DFT results

Crystal  System  Method  Remark  A_iso(⁴⁷Ti) [MHz]  Axial component of the ⁴⁷Ti hyperfine tensor, (A∥ − a_iso)/2 [MHz]
rutile (titanium dioxide)  iron replacing titanium, charge +1, spin 3/2, about C2v symmetry, nucleus: Ti with 6 O at 1.92 to 2.02 Å, 2.94 Å from the atom with the most spin, mean of 2 alike  PBEsol on HSE06 geometries  hardly checked against measurements for such a metal; this charge is never the stable one; the ground state is unsure  -3.19  -0.55